With DFT (PBEsol), we obtain for the neutral Nb_Hf defect in Hf2NbC3 (space group P-3m1, #164) (24-atom cell) a mean density of states in a window of roughly ±0.4 eV centred on EF of 0.262 states/eV per atom.
With rVV10, we obtain for the I_Se defect (site 1 of 3) in Si2SSe3 (space group Cm, #8) (1 in 24) (remark: doubtful: the moment doesn't fit the electron count, so bands are partly filled on this k-mesh) a calculated largest energy gap near the Fermi level of 1.163 eV and a calculated HOMO-LUMO energy gap ΔEHL of 0.000 eV.
With DFT (PBEsol), we obtain for the Ba_Y defect (15-fold site) in Mn5Si3-type Y5Si3 (1 in 20) a mean density of states in a window of roughly ±0.4 eV centred on EF of 0.702 states/eV per atom.
With r2SCAN meta-GGA, we obtain for YSc2ZrSb2 (space group I4mm, #107) a lattice parameter a of 4.224 angstrom and a c-axis lattice parameter of 16.16 angstrom.
With r2SCAN meta-GGA, we obtain for Zn substituting for In in wolframite-type InVO4 (space group P2/c) (1 in 4) a lattice parameter a of 4.677 angstrom, a cell length b of 5.666 angstrom, a c-axis lattice parameter of 4.913 angstrom, an average distance from the impurity site to the 6 nearest atoms of 2.141 angstrom and a ΔV/V (per-atom volumes) of -1.251 %.
Calculations on the neutral O_i defect in MgHg2Zn2S5 (space group R3m, #160) (30-atom cell) with r2SCAN0 yield a calculated largest energy gap near the Fermi level of 2.656 eV and a calculated HOMO-LUMO energy gap ΔEHL of 2.656 eV.
Calculations on the Sn_Sb defect in TiNb2Sb (space group P42/mmc, #131) (1 in 8) with MACE-MPA-0 (machine-learned potential) yield a substitution energy E_sub of 0.36 eV.
Calculations on the Rh_Nb defect in cubic pyrochlore calcium pyroniobate (1 in 8) with DD-r2SCANH yield a calculated largest energy gap near the Fermi level of 1.456 eV, a calculated HOMO-LUMO energy gap ΔEHL of 0.719 eV, a total magnetization of the cell of 2 μB and a largest local magnetic moment (spin contribution) of 1.092 μB. When undoped Ca2Nb2O7 (phase not stated) is measured, the band gap is 4.3 eV (powder).